Computed values

compound  symmetry  theory  mass density [g/cm^3]
barium zirconium titanium oxide (Ba2ZrTiO6)  P4mm, tetragonal  PBEsol  6.224